At the MGGAC level, Sc2GaAlN4 (space group Pm) shows a theoretical largest E_g near the Fermi energy of 3.176 eV and a theoretical HOMO-LUMO energy gap ΔE_HL of 3.176 eV. According to r2SCAN+SOC, Pd substituting for Pt in Nb7Pt (space group R-3m) (1 in 4) (remark: doubtful: it includes the strain energy of another functional's geometry) has a substitution energy of 1.06 eV.